Computed values

- second transition state in the aqueous oxidation of the Si-Si bond of SiH(OH)2-SiH3 (a cluster model of silicon) by H2O2 with F⁻, 3 further explicit waters, etchant at 1 mol/L, its parts already together, multistep oxidation; at this point: Si-O forms, Si-Si breaks, O-O breaks and 2 H transfers: ωB97M-V/SMD//B3LYP-D4 Si-Si Wiberg bond order (bond to the leaving group) 0.68, IAO charge on the central Si atom 1.34 e, IAO charge on the leaving Si 0.26 e
- the first intermediate in the aqueous cleavage of the Si-Si bond of SiH(OH)-SiH2 in the ring SiH(OH)(SiH2)5 (a cluster model of amorphous silicon) by HF, 3 further explicit waters, etchant at 1 mol/L, associative path; at this point: adduct: ωB97M-V/SMD//B3LYP-D4 Si-Si Wiberg bond order (bond to the leaving group) 0.92, IAO charge on the central Si atom 0.93 e, IAO charge on the leaving Si 0.13 e, Wiberg bond order of the new Si–F bond 0.36
- second transition state in the aqueous cleavage of the Si-Si bond of SiF3-SiH2CH3 (a cluster model of carbon-doped silicon) by HF, 3 further explicit waters, etchant at 1 mol/L, associative path; at this point: Si-Si breaks and 2 H transfers: ωB97M-V/SMD//B3LYP-D4 Si-Si Wiberg bond order (bond to the leaving group) 0.46, IAO charge on the central Si atom 1.83 e, IAO charge on the leaving Si 0.69 e
- transition state in the aqueous cleavage of the Si-Si bond of SiH(OSiH3)2-SiH3 (a cluster model of silicon's native oxide) by acid hydrolysis with H3O⁺, 3 further explicit waters, etchant at 1 mol/L, direct path with no adduct; at this point: Si-O forms, Si-Si breaks and 2 H transfers: ωB97M-V/SMD//B3LYP-D4 Si-Si Wiberg bond order (bond to the leaving group) 0.31, IAO charge on the central Si atom 1.55 e, IAO charge on the leaving Si -0.10 e, Wiberg bond order of the Si–O bond being formed 0.48
- the second transition state in the aqueous cleavage of the Si-Si bond of SiF2-Si on an edge of a ten-atom cage cut from silicon and capped with H, as on a (100) face (a cluster model of silicon) by NH2O⁻, 3 further explicit waters, etchant at 1 mol/L, associative path; at this point: Si-O forms: ωB97M-V/SMD//B3LYP-D4 Si-Si Wiberg bond order (bond to the leaving group) 0.81, IAO charge on the central Si atom 1.26 e, IAO charge on the leaving Si -0.07 e, Wiberg bond order of the Si–O bond being formed 0.17
- second transition state in the aqueous cleavage of the Si-Si bond of SiF-Si across the dimer of a nine-atom cage cut from Si(100) and capped with H (a cluster model of silicon) by water, 3 further explicit waters, in pure water, associative path; at this point: Si-Si breaks: ωB97M-V/SMD//B3LYP-D4 Si-Si Wiberg bond order (bond to the leaving group) 0.20, IAO charge on the central Si atom 1.04 e, IAO charge on the leaving Si -0.40 e
- second intermediate in the aqueous cleavage of the Si-Si bond of SiH(SiH3)(OH)-SiH3 (a cluster model of silicon) by HF with H3O⁺, 3 further explicit waters, etchant at 1 mol/L, its parts already together, associative path; at this point: adduct: ωB97M-V/SMD//B3LYP-D4 Si-Si Wiberg bond order (bond to the leaving group) 0.98, IAO charge on the central Si atom 0.68 e, IAO charge on the leaving Si 0.37 e, Wiberg bond order of the new Si–F bond 0.49